Computed values

According to HSE06 on r²SCAN geometries, an O atom (bonded to 1 In and 3 Zn; 3.48 Å from the defect) at an O vacancy holding one H (charge -1; as H on metal; the missing O was bonded to 3 In and 1 Zn; nearest metals In at 1.7 Å, In at 2.1 Å, In at 2.5 Å, In at 2.7 Å and Zn at 3.7 Å) in amorphous oxide with a metal composition of In:Ga:Zn = 3:1:2 (remark: such values missed their lab check; a learned potential made the glass; it may ionize in a larger cell; metals trap two of the electrons, and in HSE06 such forms are almost never as stable as charge +1) has a ¹⁷O quadrupole coupling C_Q (eQV_zz/h) of 2.50 MHz.
According to r²SCAN+rVV10 on rescaled rev-vdW-DF2 geometries, substitutional Ta at a site 1.2 Å below the Cu(110) surface (remark: the same calculation in rev-vdW-DF2 missed its lab check on pure metals) has a substitutional energy of Ta at the Cu site (μ_Ta and μ_Cu from the pure solids) of 1.20 eV and a solute segregation energy (zero at the corresponding site 3.7 Å deep, negative where this site is more stable) of -0.14 eV.